{"formula": "Mg4La4BiAs3O2", "sg": "Amm2", "xc": "LDA", "remark": "doubtful: it includes the strain energy of another functional's geometry", "formation energy [eV per atom]": -1.49}
{"formula": "MnB (manganese monoboride)", "sg": "I4₁/amd", "xc": "PBEsol", "formation energy [eV per atom]": -0.54, "measured": "MnB (orthorhombic, Pnma): formation enthalpy -75.3 kJ/mol (298.15 K)"}
{"formula": "NaSrSb", "sg": "P63/mmc", "xc": "PBEsol+D3", "formation energy [eV per atom]": -0.84}
{"formula": "LiRuO3", "sg": "R-3c", "xc": "WC", "remark": "doubtful: it includes the strain energy of another functional's geometry", "formation energy [eV per atom]": -1.50}
{"formula": "CdPbTe₂", "sg": "Amm2", "xc": "HSE06", "remark": "doubtful: it includes the strain energy of another functional's geometry", "formation energy [eV per atom]": -0.31}
{"formula": "Ca₆LiNa₂N₃Se₃", "sg": "C2/m", "xc": "PET-OMat-S (machine-learned potential)", "formation energy [eV per atom]": -1.12}
{"formula": "EuPd6Bi", "sg": "Cmmm", "xc": "PBEsol", "formation energy [eV per atom]": -0.42}
{"formula": "CdBa₂SeO₆", "sg": "Fm3̄m", "xc": "vdW-DF-cx", "formation energy [eV per atom]": -1.81}
{"formula": "Ti3Ni3PtSb4", "sg": "Cm", "xc": "optB88-vdW", "remark": "doubtful: it includes the strain energy of another functional's geometry", "formation energy [eV per atom]": -0.52}
{"formula": "Ba2Ag6In", "sg": "P-3m1", "xc": "r²SCAN+D4+SOC", "formation energy [eV per atom]": -0.18}
{"formula": "1T-titanium disulfide", "xc": "RPA@r²SCAN", "formation energy [eV per atom]": -1.50, "measured": "formation enthalpy -407.1 kJ/mol (hexagonal, 298 K)"}
{"formula": "Bi₂Sr₃Se₄Te₂", "sg": "R3̄m", "xc": "SevenNet-l3i5+D3(BJ) (machine-learned potential)", "formation energy [eV per atom]": -1.29}
{"formula": "ZnHgPb₂Se₄", "sg": "Pmmm", "xc": "HSE06", "remark": "doubtful: it includes the strain energy of another functional's geometry", "formation energy [eV per atom]": -0.38}
{"formula": "ScCu2GeP", "sg": "I4mm", "xc": "optB88-vdW", "remark": "doubtful: it includes the strain energy of another functional's geometry", "formation energy [eV per atom]": -0.41}
{"formula": "TiFeAs", "sg": "P6̄2m", "xc": "LDA", "formation energy [eV per atom]": -0.33}
{"formula": "Pt₃SnZrSe₁₀", "sg": "P3m1", "xc": "optB88-vdW", "remark": "doubtful: it includes the strain energy of another functional's geometry", "formation energy [eV per atom]": -0.56}
{"formula": "Ru4ZnGa5", "sg": "P4/mmm", "xc": "SG4", "formation energy [eV per atom]": -0.28}
{"formula": "Ga₂GeO₅", "sg": "Cmcm", "xc": "r2SCAN", "formation energy [eV per atom]": -1.96}
{"formula": "FeCa₂N₂", "sg": "C2/m", "xc": "r2SCAN", "remark": "not the ground state", "formation energy [eV per atom]": -0.82}
{"formula": "MnNi2", "sg": "Pnma", "xc": "MACE-MPA-0 (machine-learned potential)", "formation energy [eV per atom]": -0.08}
{"formula": "W2MoCo", "sg": "R-3m", "xc": "HSE06", "remark": "doubtful: it includes the strain energy of another functional's geometry", "formation energy [eV per atom]": 0.46}
{"formula": "Ag₉NTe₃", "sg": "Pm3̄m", "xc": "BEEF-vdW", "formation energy [eV per atom]": 0.27}
{"formula": "Al₃Ga₄Sb₄As₃", "sg": "R3m", "xc": "PET-OMAD-S (machine-learned potential)", "formation energy [eV per atom]": -0.21}
{"formula": "CoLaSb", "sg": "I4₁md", "xc": "SevenNet-l3i5 (machine-learned potential)", "remark": "doubtful: it relaxed to a cell whose proportions differ from the given one's by over 8%", "formation energy [eV per atom]": -0.63}
{"formula": "Cu₄PtU", "sg": "F4̄3m", "xc": "PBEsol", "formation energy [eV per atom]": -0.13}
{"formula": "Ba2CdBi2", "sg": "Cmc21", "xc": "SOGGA11", "remark": "doubtful: it includes the strain energy of another functional's geometry", "formation energy [eV per atom]": -0.88}
{"formula": "Cs₂HAuBr₆", "sg": "I4/mmm", "xc": "r2SCAN", "formation energy [eV per atom]": -1.15}
{"formula": "ZnCu₂Si₂", "sg": "C2/m", "xc": "LDA", "formation energy [eV per atom]": 0.06}
{"formula": "Ba₅As₂OSe", "sg": "P4/mmm", "xc": "MS1", "formation energy [eV per atom]": -1.72}
{"formula": "RhV₃Sc₂", "sg": "R3̄m", "xc": "r2SCAN", "formation energy [eV per atom]": -0.20}
{"formula": "Al₅Cu₂Ni₂Ir", "sg": "P4mm", "xc": "optB88-vdW", "remark": "doubtful: it includes the strain energy of another functional's geometry", "formation energy [eV per atom]": -0.52}
{"formula": "ZrAg₃NaSe₂S₂", "sg": "Cmm2", "xc": "r²SCAN+SOC", "formation energy [eV per atom]": -0.87}